molybdenum aluminum selenide Mo4AlSe8 [No. 216] by DFT-PBE -> net magnetization 0.07 μB per atom
CoCuAl2 intermetallic [No. 123] by DFT-PBE (remark: without LO-TO splitting) -> highest optical phonon frequency at Γ 345 1/cm
ruthenium silicide Ru2Si [No. 194], at 6 GPa by DFT-PBEsol -> density of electronic states g(E) within roughly 0.2 eV on either side of the Fermi level 1.281 states/eV per atom
TaSbO5 [No. 107] by HSE06@PBE -> calculated minimum direct band gap 3.659 eV
ordered Zn0.5Cd0.5Ga2O4 [No. 216], at 7.5 GPa by HSE06@PBE -> calculated minimum direct band gap 3.866 eV
C5Si [No. 156], +0.75% biaxial strain in the (0001) plane by DFT-r2SCAN -> calculated electronic band gap 1.83 eV
VReSe2S2, sheet, +1% uniaxial strain in its plane, at right angles to a shortest lattice vector, other dimensions held by DFT-PBE -> mean nearest-neighbour (NN) spacing 2.404 Å, thickness between the outermost atoms 3.364 Å, shortest bond length from S to its first coordination sphere 2.350 Å, maximum first-shell bond length around sulfur 2.383 Å
VSnAs2Cl2 [P2/m], at 0.5 GPa by DFT-PBEsol -> density of electronic states g(E) within roughly 0.2 eV on either side of the Fermi level 0.543 states/eV per atom, DOS spin polarization near EF 37.73 %, largest local spin magnetic moment μ_spin 1.211 μB
ZnSO4 [No. 216], at 6 GPa by DFT-PBEsol -> calculated electronic band gap 5.10 eV
ZnCl2 [Pna21], -2.4% uniaxial strain along [010], other dimensions held by vdW-DF-cx -> calculated minimum direct band gap 4.440 eV
titanium vanadium oxide Ti3VO8 [No. 8] by MACE-MPA-0 (machine-learned potential) -> lowest q = 0 optical phonon frequency ν_opt (minus sign if imaginary) 97.63 1/cm
ordered ZnS0.5Se0.5 [No. 166] by DFT-PBEsol -> volume 17.0 A^3/atom
BiLiSbCl [No. 160], at 1 GPa by PBE+D3(BJ) -> electron effective mass 0.26 m_e
Pd5Cu2 intermetallic [No. 12], +1.8% shear strain between [100] and [010] by DFT-PBE -> density of electronic states g(E) within roughly 0.2 eV on either side of the Fermi level 1.253 states/eV per atom, ΔE vs. the undeformed cell 1.136 meV per atom, shear stress 1.405 GPa
Ni3PdGe2Si2 [No. 6], +2% biaxial strain in the (001) plane, other dimensions held by DFT-PBE -> density of electronic states g(E) within roughly 0.2 eV on either side of the Fermi level 0.346 states/eV per atom, ΔE vs. the undeformed cell 9.546 meV per atom, average in-plane normal stress (+ tensile, − compressive) 5.679 GPa
CdMgS2 [P3m1] by PBE0@PBE -> calculated minimum direct band gap 3.547 eV